Simulation summary

ordered ZnS0.6Se0.4 (space group Immm, #71) | MS-B86bl | density of states within about 0.4 eV of the Fermi level 0.214 states/eV per atom
Mg2GaGe (space group P21/m), neutral Ga interstitial, 32-atom cell | SG4 | density of states within about 0.4 eV of the Fermi level 0.306 states/eV per atom
LaAuAs (space group P6_3/mmc, #194), Si_{As} defect, substituted fraction x = 1/8 | PBEsol | density of states within about 0.4 eV of the Fermi level 0.651 states/eV per atom
MoAs2 (space group C2/m, #12), Si_{Mo} defect, substituted fraction x = 1/12 | LDA | density of states within about 0.4 eV of the Fermi level 0.428 states/eV per atom
TaMo15 (space group Pm-3m, #221), neutral H_{i} defect, 32 atoms/cell | PBEsol | density of states within about 0.4 eV of the Fermi level 0.613 states/eV per atom
Sr3Cr2O8 (space group R-3m), neutral O vacancy (2-fold site), 26-atom cell | r2SCAN | density of states within about 0.4 eV of the Fermi level 0.382 states/eV per atom | spin polarisation near the Fermi level 99.94 % | net spin moment of the cell 6 μB
Pd5BiSe2, Sb_{Bi} defect in a sheet, substituted fraction x = 1/4 | r²SCAN+SOC | density of states within about 0.4 eV of the Fermi level 0.533 states/eV per atom
beta-MoB2, Br_{B} defect (site 1 of 2), substituted fraction x = 1/16 | r²SCAN+SOC | density of states within about 0.4 eV of the Fermi level 0.268 states/eV per atom
Ni3C (space group R-3c) | HSE06 | density of states within about 0.4 eV of the Fermi level 0.365 states/eV per atom
TiNbZn4 (space group F-43m, #216) | HSE06 | density of states within about 0.4 eV of the Fermi level 0.771 states/eV per atom
Pd3Ag2Sn (space group C2/m, #12), Pt_{Pd} defect (next to 6 Ag, 4 Pd and 2 Sn), substituted fraction x = 1/18 | HSE06 | density of states within about 0.4 eV of the Fermi level 0.239 states/eV per atom
Pd3ZnIn2 (space group P4/mmm, #123), Pt_{Pd} defect (next to 4 In, 6 Pd and 4 Zn), substituted fraction x = 1/12 | SOGGA | density of states within about 0.4 eV of the Fermi level 0.384 states/eV per atom
ordered Hf0.5Zr1.5CrMn3 (space group R3m, #160) | r2SCAN (remark: doubtful) | density of states within about 0.4 eV of the Fermi level 0.658 states/eV per atom | spin polarisation near the Fermi level 1.70 % | largest spin moment on one atom 2.176 μB
Mo2RhPt (space group Pmm2, #25), neutral Vac_{Mo} defect (site 2 of 2), 32 atoms/cell | PBEsol | density of states within about 0.4 eV of the Fermi level 0.736 states/eV per atom
HfZr2Ti4N7 (space group R3m, #160), B_{N} defect (site 7 of 7), 4.76% B-doped | HSEsol | density of states within about 0.4 eV of the Fermi level 0.280 states/eV per atom
CrRh8 (space group I4/mmm, #139), neutral Vac_{Rh} defect (next to 2 Cr and 10 Rh), 27 atoms/cell | LDA | density of states within about 0.4 eV of the Fermi level 1.216 states/eV per atom
TaPt2S3Se3 (space group P3m1, #156), neutral Vac_{Ta} defect, 36 atoms/cell | LDA | density of states within about 0.4 eV of the Fermi level 0.270 states/eV per atom
IrCuAl2 (space group Cmme, #67) | r²SCAN+rVV10 | density of states within about 0.4 eV of the Fermi level 0.081 states/eV per atom
Cu3AsSe4 (space group I-42m, #121), Rh_{Cu} defect (site 1 of 2), substituted fraction x = 1/12 | r2SCAN | density of states within about 0.4 eV of the Fermi level 0.380 states/eV per atom
ZrPd14Bi (space group P4/mmm), neutral Pd vacancy (site 3 of 5), 32-atom cell | PBEsol | density of states within about 0.4 eV of the Fermi level 1.034 states/eV per atom
RuZnSn4 (space group I4/mcm, #140), Ag_{Ru} defect, substituted fraction x = 1/4 | HISS | density of states within about 0.4 eV of the Fermi level 0.331 states/eV per atom
Sr5Ga2 (space group C2/c, #15) | r²SCAN+D3(BJ) | density of states within about 0.4 eV of the Fermi level 0.954 states/eV per atom
Au7CuIn2Sb2 (space group Fmmm) | AM05 | density of states within about 0.4 eV of the Fermi level 0.380 states/eV per atom
Zr2Ti5NiSi8 (space group Pm, #6), neutral Vac_{Zr} defect (5-fold site), 32 atoms/cell | HSE06 | density of states within about 0.4 eV of the Fermi level 0.411 states/eV per atom